Simulation summary

Formula	Symmetry	System	Method	Result
MgZn$_3$S$_4$(210) surface	P$\bar{4}$3m	outermost layer Mg (out of MgZn), subsurface a half layer of S, a half layer of Zn and 2 S and, on the other side, outermost layer a half layer of Zn, subsurface a half layer of S, Zn (out of MgZn) and 2 S	DFT (r2SCAN)	average surface formation energy 0.73 J/m²; directionally averaged mean tensile surface stress f 0.2 N/m
Ni$_3$Cu(0001) surface	R$\bar{3}$m	outermost layer Cu, subsurface Ni	DFT (r2SCAN)	work function Φ 4.96 eV